Zn4S2SeTe (Pm) was studied in DFT (PBEsol), where its CBM effective mass equals 0.14 m_0.

INdO (P4/nmm, no. 129) was studied in PBE+D3(BJ), where its calculated band gap equals 0.0 eV.